SnPb2Se2Te (space group P-3m1)
functional: PBE
remark: doubtful: the gap is so narrow that the bands may be inverted
m<sub>h</sub>* (harmonic average over directions): 0.089 m₀